Compound  Symmetry  Case  Functional  Average DOS within approximately ±0.4 eV of the Fermi level [states/eV per atom]  Spin polarization near the Fermi level [%]  Largest atomic spin magnetic moment [μB]
Ga2LaMn2Sm  P4mm  1 + 1 superlattice  PBEsol  2.176  48.10  5.438